First-principles data

rhombohedral LaFeO3 in R-3c, #167, P = 7.5 GPa by HSE06 → magnetic moment 1.0 μB per atom [measured: LaFeO3 (orthorhombic perovskite, Pnma) at ambient pressure: saturation moment per atom = 0.0088 μB (single crystal, in a saturating field, weak ferromagnetic moment of canted antiferromagnet, bulk)]
Mo3Mn in Cmmm, #65 by PBEsol → magnetic moment 0.4 μB per atom